formula & space group & functional & E_ST (hole) [eV] & self-trapped hole level depth [eV] \\
\hline
MgSc2O4 & Fd-3m & r²SCAN & 0.45 & 1.68 \\